RbHgScF6 in P312, #149; HISS+SOC; theoretical direct gap Eg,dir 6.262 eV; directionally averaged hole effective mass (harmonic mean) 6.228 m0; G_VRH 10.20 GPa; isotropic Young's modulus in the Voigt–Reuss–Hill (VRH) scheme 27.17 GPa; C11 61.72 GPa; C12 40.86 GPa
In6PAs5 in C222, #21; PET-OMAD-S (machine-learned potential); bulk modulus B 55 GPa
Ga6N2P2SbAs in P1, #1; r2SCAN-L; DOS near EF (about ±0.4 eV) 0.051 states/eV per atom
TiAgZnGa in P4mm, #99; PBEsol; C13 103.6 GPa; C33 146.4 GPa; C44 69.57 GPa; isotropically averaged Drude plasma energy 4.370 eV; basal-plane Drude plasma energy ħω_p 4.404 eV; bare c-axis plasma frequency ωp,c 4.301 eV